Within transition-state theory on rev-vdW-DF2//r²SCAN+rVV10, the reaction MoOCl3* + H2 → MoHOCl2* + HCl on hydroxylated monoclinic ZrO2(-111) (4.5 bridging OH per nm²) bearing the product of O-H* + MoOCl4 → O-MoOCl3* + HCl (surface cell area 1.33 nm², p = 10 Pa) (remark: not checked against measurements) is found to have an Arrhenius parameter Ea for the rate constant from the adsorbed state at 250 °C of 1.25 eV, a log k (base 10, k in s⁻¹) for the surface reaction from the adsorbed state at 250 °C of -0.5, a log10 of the backward rate constant (s⁻¹) at 250 °C of 10.5 and a log10 of the reaction probability per surface collision at 250 °C of -14.1.
Within transition-state theory on r²SCAN+rVV10, the reaction Si-H* + MoO2(acac)2 → Si-(MoO2(acac)2·H)* (MoO2(acac)2 = bis(acetylacetonato)dioxomolybdenum) on Si(100) (2×1) reconstructed surface with every dimer atom capped by one H (surface cell area 2.36 nm², p = 10 Pa) (remark: this method missed its lab check on sticking probabilities; a spin crossing wasn't calculated; the path was followed in a higher electronic state) is found to have an Arrhenius parameter Ea for the rate constant from the adsorbed state at 250 °C of 0.98 eV, a log10 of the pre-exponential factor for the reaction from the adsorbed state in s⁻¹ at 250 °C of 11.9, a log k (base 10, k in s⁻¹) for the surface reaction from the adsorbed state at 250 °C of 2.4, a log10 of the backward rate constant (s⁻¹) at 250 °C of -4.5 and a log10 of the reaction probability per surface collision at 250 °C of -8.9.
The reaction C2H5O* + H2O → EtOH + OH* at a full inhibitor layer of ethanol (bound by EtOH + OH* → C2H5O* + H2O; 5.6 per nm²) on Cu2O(100) surface bearing 5.6 bridging OH groups per nm², representing the native oxide of copper (surface cell area 1.43 nm², p = 10 Pa) was studied in transition-state theory on r²SCAN+rVV10 (remark: this method missed its lab check on layers' densities and losses), where its Arrhenius parameter Ea for the rate constant from the adsorbed state at 250 °C equals 0.70 eV, its log10 of the pre-exponential factor for the reaction from the adsorbed state in s⁻¹ at 250 °C equals 11.9, its log k (base 10, k in s⁻¹) for the surface reaction from the adsorbed state at 250 °C equals 5.2, its log10 of the backward rate constant (s⁻¹) at 250 °C equals 10.2 and its log10 of the reaction probability per surface collision at 250 °C equals -9.2.
The reaction Cl* + SiH3Cl → H* + SiH2Cl2 on dimerized (100) face of Si0.5Ge0.5 (2×1 reconstruction, every dimer atom singly Cl-terminated) (surface cell area 1.22 nm², p = 10 Pa) was studied in transition-state theory on ωB97M-V//r²SCAN+rVV10 (remark: r2SCAN+rVV10 missed its lab check on sticking probabilities; one random arrangement of the alloy), where its Arrhenius parameter Ea for the rate constant from the adsorbed state at 250 °C equals 1.52 eV, its log k (base 10, k in s⁻¹) for the surface reaction from the adsorbed state at 250 °C equals -3.7, its log10 of the backward rate constant (s⁻¹) at 250 °C equals -2.7 and its log10 of the reaction probability per surface collision at 250 °C equals -17.3.
The reaction Ru(acac)2(CO)2 → Ru(acac)(CO)2* + acac* (Ru(acac)2(CO)2 = bis(acetylacetonato)dicarbonylruthenium) at a full inhibitor layer of butanethiol (bound by BuSH → C4H9S* + ½ H2; 6.1 per nm²) on bare Cu(111) (1.48 nm² cell, gas at 10 Pa) was studied in transition-state theory on rev-vdW-DF2//r²SCAN+rVV10 (remark: not checked against measurements; a surface atom is drawn up, over an unknown barrier; from a constrained structure, not a true saddle; its electronic state is in doubt; with estimated vibrations), where its Arrhenius parameter Ea for the rate constant from the adsorbed state at 250 °C equals 2.75 eV, its log k (base 10, k in s⁻¹) for the surface reaction from the adsorbed state at 250 °C equals -13.7 and its log10 of the reaction probability per surface collision at 250 °C equals -30.0.
Within transition-state theory on r²SCAN+rVV10, the reaction CoCp2 → C10H9Co* + H* (by C-H scission; CoCp2 = bis(cyclopentadienyl)cobalt) at a full inhibitor layer of bis(dimethylamino)dimethylsilane (bound by SiMe2(NMe2)2 → SiC6H17N2* + ½ H2; 1.9 per nm²), less one molecule per cell, on bare Ru(0001) slab (surface cell area 1.57 nm², p = 10 Pa) (remark: not checked against measurements; with estimated vibrations) is found to have an Arrhenius parameter Ea for the rate constant from the adsorbed state at 250 °C of 0.30 eV, a log10 of the pre-exponential factor for the reaction from the adsorbed state in s⁻¹ at 250 °C of 13.1, a log k (base 10, k in s⁻¹) for the surface reaction from the adsorbed state at 250 °C of 10.2, a log10 of the backward rate constant (s⁻¹) at 250 °C of 5.6 and a log10 of the reaction probability per surface collision at 250 °C of 0.0.
The reaction O-H* + HfCl4 → O-HfCl3* + HCl at a full inhibitor layer of butanethiol (bound by BuSH + OH* → C4H9S* + H2O; 5.8 per nm²), less one molecule per cell, on hydroxylated hexagonal La2O3(0001), with 10.0 OH per nm² (1.20 nm² cell, gas at 10 Pa) was studied in transition-state theory on optB88-vdW//r²SCAN+rVV10 (remark: not checked against measurements; from a constrained structure, not a true saddle; the slab has a lower form; the surface has many forms, and lower ones may exist; the true top may be higher; with estimated vibrations), where its Arrhenius parameter Ea for the rate constant from the adsorbed state at 250 °C equals 0.69 eV, its log k (base 10, k in s⁻¹) for the surface reaction from the adsorbed state at 250 °C equals 5.6 and its log10 of the reaction probability per surface collision at 250 °C equals -4.7.
Within transition-state theory on r²SCAN+rVV10, the reaction Ru(EtCp)2 → Ru(EtCp)* + EtCp* (Ru(EtCp)2 = bis(ethylcyclopentadienyl)ruthenium) at a full inhibitor layer of butanethiol (bound by BuSH → C4H9S* + ½ H2; 7.0 per nm²) on bare Rh(111) (0.99 nm² cell, gas at 10 Pa) (remark: not checked against measurements; a surface atom is drawn up, over an unknown barrier; from a constrained structure, not a true saddle; r2SCAN+rVV10's magnetism here may be an artefact; the top may be a constrained point on the way into the layer; with estimated vibrations) is found to have an Arrhenius parameter Ea for the rate constant from the adsorbed state at 250 °C of 5.00 eV, a log10 of the pre-exponential factor for the reaction from the adsorbed state in s⁻¹ at 250 °C of 13.0, a log k (base 10, k in s⁻¹) for the surface reaction from the adsorbed state at 250 °C of -35.1 and a log10 of the reaction probability per surface collision at 250 °C of -48.6.
The reaction O-H* + HfCp(NMe2)3 → O-Hf(C5H5)(NMe2)2* + HNMe2 (HfCp(NMe2)3 = (cyclopentadienyl)tris(dimethylamido)hafnium) on 4H-SiC(0001), with one OH on each top Si atom (0.98 nm² cell, gas at 10 Pa) was studied in transition-state theory on HSE06-D3(BJ)//r²SCAN+rVV10 (remark: r2SCAN+rVV10 missed its lab check on sticking probabilities; a higher saddle may lie on the way; on the hexagonally stacked one of this polytype's two terraces), where its Arrhenius parameter Ea for the rate constant from the adsorbed state at 250 °C equals 0.15 eV, its log k (base 10, k in s⁻¹) for the surface reaction from the adsorbed state at 250 °C equals 10.1 and its log10 of the reaction probability per surface collision at 250 °C equals -2.5.
The reaction MoF5* + H2 → MoHF4* + HF on disordered RuO2 layer on Ru(0001), with 3.8 OH per nm² (a model of ruthenium's native oxide), carrying the product of O-H* + MoF6 → O-MoF5* + HF (1.57 nm² cell, gas at 10 Pa) was studied in transition-state theory on optB88-vdW//r²SCAN+rVV10 (remark: not checked against measurements; its electronic state is in doubt; one patch of a glass that a learned potential made; the precursor's own reaction is doubtful), where its Arrhenius parameter Ea for the rate constant from the adsorbed state at 250 °C equals 1.30 eV, its log k (base 10, k in s⁻¹) for the surface reaction from the adsorbed state at 250 °C equals -1.4 and its log10 of the reaction probability per surface collision at 250 °C equals -14.6.
Within transition-state theory on optB88-vdW//r²SCAN+rVV10, the reaction Ru(tmm)(CO)3 → Ru(tmm)(CO)2* + CO* (Ru(tmm)(CO)3 = tricarbonyl(trimethylenemethane)ruthenium) at a full inhibitor layer of (dimethylamino)trimethylsilane (bound by SiMe3(NMe2) → SiC4H12N* + CH3*; 1.1 per nm²) on bare W-terminated WC(0001) (surface cell area 0.88 nm², p = 10 Pa) (remark: not checked against measurements; with estimated vibrations) is found to have an Arrhenius parameter Ea for the rate constant from the adsorbed state at 250 °C of 0.21 eV, a log k (base 10, k in s⁻¹) for the surface reaction from the adsorbed state at 250 °C of 11.1, a log10 of the backward rate constant (s⁻¹) at 250 °C of 9.0 and a log10 of the forward rate per site in s⁻¹ at 250 °C, ignoring the reverse reaction of 4.2.
Within transition-state theory on r²SCAN+rVV10, the reaction MoCl5 → MoCl4* + Cl* at a full inhibitor layer of phenylphosphonic acid (bound by PhPO3H2 → PC6H6O3* + ½ H2; 4.5 per nm²), less one molecule per cell, on TiN (100), bare (surface cell area 1.78 nm², p = 10 Pa) (remark: not checked against measurements; each molecule is taken to wait as the bound ion; from a constrained structure, not a true saddle; the adsorbed precursor is ionized, so this holds only at about one per cell; the top may be a constrained point on the way into the layer; with estimated vibrations) is found to have an Arrhenius parameter Ea for the rate constant from the adsorbed state at 400 °C of 0.69 eV, a log10 of the pre-exponential factor for the reaction from the adsorbed state in s⁻¹ at 400 °C of 12.2, a log k (base 10, k in s⁻¹) for the surface reaction from the adsorbed state at 400 °C of 7.0 and a log10 of the forward rate per site in s⁻¹ at 400 °C, ignoring the reverse reaction of 4.1.